[LAK on r²SCAN geometries] amorphous InGaZnO4 generated with a cooling rate of 270 K/ps, In atom (neighbours O at 2.10, 2.13, 2.15 and 2.17 Å; nearest metal Zn at 3.15 Å; 1.93 Å from the defect) with the most spin in its sphere at an O vacancy (charge +1; the missing O was bonded to 2 In, 1 Ga and 1 Zn; nearest metals In at 1.9 Å, Zn at 2.3 Å, In at 2.8 Å, Ga at 3.3 Å and Ga at 3.4 Å) (remark: not checked against measurements; a learned potential made the glass; it may ionize in a larger cell; the isotropic part lacks core polarization; this form is never the stable one in HSE06): isotropic hyperfine constant A_iso of ¹¹⁵In = 4628 MHz, principal value of A(¹¹⁵In) with the smallest magnitude = 4542 MHz, ¹¹⁵In HFCC (intermediate-magnitude principal component) = 4552 MHz, strongest principal hyperfine coupling to the indium-115 nucleus = 4789 MHz